First-principles data

| compound | space group | system | functional | result | expt. |
|---|---|---|---|---|---|
| Ge7Si5 | Cm | neutral native Ge interstitial, 36-atom host supercell, Ge-rich regime | DFT (PBE) | energy of formation 3.65 eV | - |
| AlGaIn2N4 | Cm | (010) surface, film thickness 8.4 Å | HSE06@PBE | calculated minimum direct band gap 1.879 eV | - |
| MgGePAs | R3m | (11-20) surface, film thickness 6.0 Å | DFT (PBEsol) | WF 5.01 eV | - |
| palladium (Pd) | - | (111) surface, film thickness 9.1 Å | DFT (PBE) | surface energy σ 1.30 J/m2 | Pd (fcc, Fm-3m): mean surface energy = 2.1 J/m² |
| CuAl2 | C2/m | (001) surface, film thickness 13.5 Å | DFT (PBE) | near-Fermi-level density of states (DOS, window half-width ≈ 0.2 eV) 0.324 states/eV per atom | - |
| delta′-dititanium nitride | - | (001) surface, film thickness 8.8 Å | DFT (PBE) | WF 3.46 eV | - |
| tetratantalum hafnium pentacarbide (HfTa4C5) | C2/m | neutral Hf-on-Ta antisite (site 1 of 2), periodic cell with 30 atoms | DFT (PBEsol) | near-Fermi-level density of states (DOS, window half-width ≈ 0.4 eV) 0.279 states/eV per atom | - |
| Sn3TiS8 | R-3m | neutral missing Sn atom, periodic cell with 24 atoms | DFT (PBEsol) | calculated widest band gap in the vicinity of the Fermi level 0.821 eV; calculated gap between the highest occupied and lowest unoccupied levels 0.821 eV | - |